As2In3P (I-4m2, #119) | DFT (r2SCAN) | elastic constant C33 87.48 GPa | elastic constant C44 40.86 GPa | Voigt-Reuss-Hill Poisson ratio ν_VRH 0.284 | calculated Vickers hardness (empirical relation) 4.644 GPa | longitudinal sound velocity vl (polycrystalline) 4.398 km/s | transverse elastic wave velocity in the polycrystal 2.414 km/s
CTeV2 (P6_3/mmc, #194) | DFT (r2SCAN) | elastic constant C33 244.4 GPa | elastic constant C44 43.74 GPa | Voigt-Reuss-Hill Poisson ratio ν_VRH 0.333 | longitudinal sound velocity vl (polycrystalline) 5.596 km/s | transverse elastic wave velocity in the polycrystal 2.801 km/s | elastic Debye temperature θD 389.6 K
ordered Cs0.25Rb0.75GdO2 (R-3m, #166) | DFT (PBEsol) | elastic constant C33 142.3 GPa | elastic constant C44 28.75 GPa | largest atomic spin magnetic moment 6.860 μ_B | Voigt-Reuss-Hill Poisson ratio ν_VRH 0.268 | longitudinal sound velocity vl (polycrystalline) 4.605 km/s | transverse elastic wave velocity in the polycrystal 2.591 km/s
ordered Ta0.5Nb0.5W3 (P4/mmm, #123) | DFT (PBEsol) | elastic constant C33 498.3 GPa | elastic constant C44 109.9 GPa | Voigt-Reuss-Hill Poisson ratio ν_VRH 0.309 | longitudinal sound velocity vl (polycrystalline) 5.086 km/s | transverse elastic wave velocity in the polycrystal 2.673 km/s | elastic Debye temperature θD 352.8 K
ordered Nb0.75Ta0.25Ru (P4/mmm, #123) | hybrid DFT (HSE06) | elastic constant C33 359.5 GPa | elastic constant C44 62.69 GPa | Voigt-Reuss-Hill Poisson ratio ν_VRH 0.345 | longitudinal sound velocity vl (polycrystalline) 5.704 km/s | transverse elastic wave velocity in the polycrystal 2.773 km/s | elastic Debye temperature θD 370.5 K
GeTa3 (I-4, #82) | DFT (PBEsol) | elastic constant C33 354.0 GPa | elastic constant C44 70.24 GPa | Voigt-Reuss-Hill Poisson ratio ν_VRH 0.335 | longitudinal sound velocity vl (polycrystalline) 4.598 km/s | transverse elastic wave velocity in the polycrystal 2.292 km/s | elastic Debye temperature θD 297.8 K
SnTe3 (P4/nmm, #129) | DFT (LDA) | elastic constant C33 85.65 GPa | elastic constant C44 5.27 GPa | Voigt-Reuss-Hill Poisson ratio ν_VRH 0.365
Rh4NiAl5 (P4/mmm) | DFT (PBEsol) | elastic constant C33 272.4 GPa | elastic constant C44 123.4 GPa | Voigt-Reuss-Hill Poisson ratio ν_VRH 0.297 | longitudinal sound velocity vl (polycrystalline) 6.519 km/s | transverse elastic wave velocity in the polycrystal 3.500 km/s | elastic Debye temperature θD 496.6 K
Cu4Si (I4/m) | DFT (PBEsol) | elastic constant C33 209.6 GPa | elastic constant C44 81.77 GPa | Voigt-Reuss-Hill Poisson ratio ν_VRH 0.351 | longitudinal sound velocity vl (polycrystalline) 5.443 km/s | transverse elastic wave velocity in the polycrystal 2.604 km/s | elastic Debye temperature θD 386.7 K
Sb2Y (P4/nmm, #129) | DFT (PBEsol) | elastic constant C33 112.7 GPa | elastic constant C44 3.27 GPa | Voigt-Reuss-Hill Poisson ratio ν_VRH 0.382
ordered BaZr0.5Ti0.5N2 (P4mm, #99) | DFT (r2SCAN) | elastic constant C33 127.4 GPa | elastic constant C44 36.78 GPa | Voigt-Reuss-Hill Poisson ratio ν_VRH 0.314 | longitudinal sound velocity vl (polycrystalline) 5.460 km/s | transverse elastic wave velocity in the polycrystal 2.841 km/s | elastic Debye temperature θD 367.2 K
Ag2Pt5Zr (I4/mmm, #139), fixed ZrPt5Cu2 cell | DFT (PBEsol) | elastic constant C33 391.1 GPa | elastic constant C44 175.1 GPa | Voigt-Reuss-Hill Poisson ratio ν_VRH 0.361 | longitudinal sound velocity vl (polycrystalline) 5.005 km/s | transverse elastic wave velocity in the polycrystal 2.334 km/s | elastic Debye temperature θD 320.1 K
ZnHfN2 (P3m1) | DFT (PBEsol) | elastic constant C33 379.1 GPa | elastic constant C44 54.95 GPa | Voigt-Reuss-Hill Poisson ratio ν_VRH 0.303 | longitudinal sound velocity vl (polycrystalline) 5.849 km/s | transverse elastic wave velocity in the polycrystal 3.111 km/s | elastic Debye temperature θD 454.0 K
ordered LaNiSn0.5Si0.5C (P4mm, #99) | DFT (r2SCAN) | elastic constant C33 186.6 GPa | elastic constant C44 44.29 GPa | Voigt-Reuss-Hill Poisson ratio ν_VRH 0.312 | longitudinal sound velocity vl (polycrystalline) 5.196 km/s | transverse elastic wave velocity in the polycrystal 2.716 km/s | elastic Debye temperature θD 347.4 K
Pd3Se2 (R32, #155) | HSEsol | elastic constant C33 171.8 GPa | elastic constant C44 43.24 GPa | Voigt-Reuss-Hill Poisson ratio ν_VRH 0.345 | longitudinal sound velocity vl (polycrystalline) 4.268 km/s | transverse elastic wave velocity in the polycrystal 2.076 km/s | elastic Debye temperature θD 264.3 K
Ta4Sb2AsP (P-3m1) | DFT (PBEsol) | elastic constant C33 189.7 GPa | elastic constant C44 117.3 GPa | Voigt-Reuss-Hill Poisson ratio ν_VRH 0.374
B3N2As (R32) | r2SCAN+rVV10 | elastic constant C33 25.22 GPa | elastic constant C44 1.11 GPa | Voigt-Reuss-Hill Poisson ratio ν_VRH 0.230
EuGa6Ni (P4/mmm, #123) | DFT (r2SCAN) | elastic constant C33 147.3 GPa | elastic constant C44 39.11 GPa | largest atomic spin magnetic moment 6.842 μ_B | Voigt-Reuss-Hill Poisson ratio ν_VRH 0.280 | longitudinal sound velocity vl (polycrystalline) 4.322 km/s | transverse elastic wave velocity in the polycrystal 2.389 km/s
Nb8Re (I4/mmm) | DFT (r2SCAN) | elastic constant C33 279.2 GPa | elastic constant C44 19.14 GPa | Voigt-Reuss-Hill Poisson ratio ν_VRH 0.432 | longitudinal sound velocity vl (polycrystalline) 4.852 km/s | transverse elastic wave velocity in the polycrystal 1.680 km/s | elastic Debye temperature θD 218.8 K
CoV2 (I4/mcm, #140) | hybrid DFT (HSE06) | elastic constant C33 417.9 GPa | elastic constant C44 75.47 GPa | Voigt-Reuss-Hill Poisson ratio ν_VRH 0.398 | longitudinal sound velocity vl (polycrystalline) 6.459 km/s | transverse elastic wave velocity in the polycrystal 2.660 km/s | elastic Debye temperature θD 389.6 K
Ag2As2BaMgO8 (P-3, #147) | DFT (r2SCAN) | elastic constant C33 121.5 GPa | elastic constant C44 34.08 GPa | Voigt-Reuss-Hill Poisson ratio ν_VRH 0.314 | longitudinal sound velocity vl (polycrystalline) 4.990 km/s | transverse elastic wave velocity in the polycrystal 2.601 km/s | elastic Debye temperature θD 363.4 K
Mg3N2OZn (P4/mmm, #123) | DFT (PBEsol) | elastic constant C33 320.5 GPa | elastic constant C44 44.24 GPa | Voigt-Reuss-Hill Poisson ratio ν_VRH 0.268 | longitudinal sound velocity vl (polycrystalline) 7.473 km/s | transverse elastic wave velocity in the polycrystal 4.204 km/s | elastic Debye temperature θD 624.1 K
ordered Cs0.5Rb0.5BaP (P-4m2, #115) | hybrid DFT (HSE06) | elastic constant C33 44.01 GPa | elastic constant C44 3.81 GPa | Voigt-Reuss-Hill Poisson ratio ν_VRH 0.355 | longitudinal sound velocity vl (polycrystalline) 2.938 km/s | transverse elastic wave velocity in the polycrystal 1.394 km/s | elastic Debye temperature θD 136.0 K
Ge3Mg4Sr (P4/mmm, #123) | hybrid DFT (HSE06) | elastic constant C33 109.7 GPa | elastic constant C44 42.19 GPa | Voigt-Reuss-Hill Poisson ratio ν_VRH 0.188 | longitudinal sound velocity vl (polycrystalline) 5.401 km/s | transverse elastic wave velocity in the polycrystal 3.349 km/s | elastic Debye temperature θD 388.1 K